{"compound": "neutral aqueous hydrolysis of Ga(OH)2(H2O)–PH2 (a cluster mimicking GaP) at the Ga–P bond", "system": "extra explicit H2O: 6, medium: pure water, reaction: hydrolysis", "method": "ωB97M-V/SMD//B3LYP-D4", "remark": "this method missed its lab check; includes the metal's uptake of water; the metal may hold too few waters", "electronic energy of the reactant complex relative to the separated reactants [kJ/mol]": -77.7, "electronic energy of the first transition state relative to the separated reactants (2 H transfers) [kJ/mol]": 5.4, "electronic energy of the intermediate relative to the separated reactants (with the bond whole and no new group other than water on the metal) [kJ/mol]": -37.0, "electronic energy of the second transition state relative to the separated reactants (Ga-P breaks) [kJ/mol]": -49.8, "electronic energy of the product complex relative to the separated reactants [kJ/mol]": -68.4}